Calculated properties

AlAs [F$\bar{4}$3m], [110] tensile deformation with full transverse and shear relaxation
functional: DFT (r2SCAN)
true tensile stress (at 1% tensile strain): 1.18 GPa
true tensile stress (at 2.5% tensile strain): 2.79 GPa
true tensile stress (at 5% tensile strain): 5.32 GPa
true tensile stress (at 7.5% tensile strain): 7.48 GPa
true tensile stress (at 10% tensile strain): 9.42 GPa
true tensile stress (at 12.5% tensile strain): 11.0 GPa

single Ga atom on freestanding pristine monolayer 1T-ZrS$_2$
functional: RPBE on r2SCAN+rVV10 geometries
remark: the same calculation in r2SCAN+rVV10 missed its lab check
binding energy (at its deepest site, against the free atom, positive if bound): 2.07 eV

LuPd$_2$Si$_2$ [I4/mmm], J ∥ [1$\bar{1}$1] on (110), single crystal, Fuchs-Sondheimer-type diffuse surfaces with p = 0
functional: r2SCAN + a Boltzmann size-effect model
remark: not checked against measurements; its bulk resistivity comes from a calculation that missed its lab check
square-wire resistivity at 295 K (5 nm wide): 28.5 μΩ cm
square-wire resistivity at 295 K (10 nm wide): 20.3 μΩ cm
square-wire resistivity at 295 K (20 nm wide): 16.3 μΩ cm

clean Si(001)-2×1, strained by +3.0% in its plane, reaction 2 Sb (top layer) → Sb2(g) + a dimer vacancy (desorption of a group V dimer) at the two atoms of one dimer (bare Sb and bare Sb), 2.51 nm² cell
functional: rev-vdW-DF2//r2SCAN+rVV10
remark: not checked against measurements
reaction energy (to the separated products): 5.39 eV

otherwise H-covered Ge(110), reaction Ga(CH3)3(g) → Ga(CH3)2* + CH3* (dissociative adsorption) at two bonded surface atoms (bare Ge and bare Ge), 1.36 nm² cell
functional: r2SCAN+rVV10
zero-point correction to the adsorption energy before reaction: 0.01 eV
zero-point correction to the reaction energy (from the separated reactants to the product): 0.05 eV

an interstitial O2 molecule in amorphous In-Ga-Zn oxide (In:Ga:Zn = 10:1:1), charge -2, as a peroxide ion, with O bonded to In at 2.11 Å, In at 2.47 Å, In at 2.48 Å, and O bonded to In at 2.11 Å, In at 2.52 Å, In at 2.55 Å
functional: DFT (r2SCAN)
remark: a learned potential made the glass
O-O bond length: 1.511 Å
highest harmonic wavenumber of the defect's atoms, with the host held: 838 cm-1
mean Bader charge of that O: -0.72 e

the gas-phase ligand exchange AlH(CH3)2 + AlCl3 → AlH(CH3)Cl + Al(CH3)Cl2
functional: ωB97X-D3(BJ)
Al-C distance (reacting bond in the first reactant): 1.95 Å
Al-C Mayer bond order (reacting bond in the first reactant): 1.06
Hirshfeld charge on the Al in the first reactant: 0.55 e
Al-Cl distance (reacting bond in the second reactant): 2.07 Å
Al-Cl Mayer bond order (reacting bond in the second reactant): 1.27
Hirshfeld charge on the Al in the second reactant: 0.54 e

Ru [P63/mmc], V on Ru's site at the I2 stacking fault on (0001)
functional: RPBE on r2SCAN geometries
remark: not checked against measurements; the reference site may not be converged
segregation energy (on the site nearest the fault plane, negative if bound): -0.043 eV